Calculated properties

r²SCAN predicts that an O atom (bonded to 1 In and 2 Ga; 3.83 Å from the defect) at an O vacancy holding two H (charge +2; as one H on metal and a hydroxyl; the missing O was bonded to 2 Ga and 1 Zn; nearest metals Ga at 1.6 Å, Zn at 2.7 Å, Ga at 2.8 Å, Ga at 2.8 Å and Ga at 3.1 Å) in amorphous indium gallium zinc oxide with an atomic ratio of In:Ga:Zn = 1:2:1 (remark: not checked against measurements; a learned potential made the glass; without the cell's charged background, about 0.2 eV higher per unit of positive charge; with the core hole its sign may differ) has an initial-state O 1s core-level binding energy shift relative to the O average in the defect-free film of -0.01 eV and a defect-induced initial-state shift in the O 1s binding energy of the same atom of 0.24 eV.

HSE06 on r²SCAN geometries predicts that an O atom (bonded to 2 In and 2 Zn; to 2 In and 1 Zn without the defect; 2.68 Å from the defect) at an O vacancy (charge +2; the missing O was bonded to 2 In and 2 Zn; nearest metals Zn at 2.1 Å, In at 2.2 Å, In at 2.4 Å, Zn at 3.1 Å and In at 3.8 Å) in amorphous indium gallium zinc oxide with an atomic ratio of In:Ga:Zn = 3:1:1 (remark: such values missed their lab check; a learned potential made the glass) has a ¹⁷O quadrupolar coupling constant C_Q of -1.54 MHz.